Calculations on Ba3PbHf2O9 [P4/mmm, no. 123] with DFT-PBEsol yield a c13 of 78.16 GPa, a c33 of 294.8 GPa and a c44 of 79.48 GPa.

Calculations on wurtzite aluminum nitride [P63mc, no. 186] with DFT-PBE yield a c13 of 99.73 GPa, a c33 of 352.3 GPa and a c44 of 110.1 GPa. Experimentally, it has a C13 of 100 GPa, a C33 of 395 GPa (hexagonal, single crystal, 298 K) and a C44 of 118 GPa.